Calculated properties

w-AlN, lithium–titanium defect pair (Li_Al–Ti_Al), charge +1, spin 1, about C1 symmetry, nucleus: Al with 4 N at 1.86 to 1.89 Å, 1.89 Å from the atom with the most spin by r2SCAN on HSE06 geometries (remark: the ground state is unsure; the sign means little, as η is near 1) => ²⁷Al quadrupolar coupling constant -3.62 MHz
sapphire (Al2O3), platinum substituting for aluminum (Pt_Al), charge -1, spin 1, about C3 symmetry, nucleus: Al with 6 O at 1.89 to 1.95 Å, 2.71 Å from the atom with the most spin by r2SCAN on HSE06 geometries => ²⁷Al quadrupolar coupling constant 2.14 MHz, Voronoi atomic spin population ρ -0.004 electrons